DFT results

Within Hartree-Fock, AlB2N3 (#115) (at 1.5 GPa) is found to have a calculated E_g of 11.00 eV. Within LDA, CsLiZnS2 (#15) is found to have a ΔE_f of -1.23 eV/atom. Within HSEsol, In2Ga2AsSb3 (P-4m2) is found to have an electron band mass of 0.02 mₑ. CaYAgSSe2 (#63) was studied in PET-MAD-S 1.6+D3(BJ) (machine-learned potential) (remark: without LO-TO splitting), where its highest optical phonon frequency at Γ equals 253 cm^-1.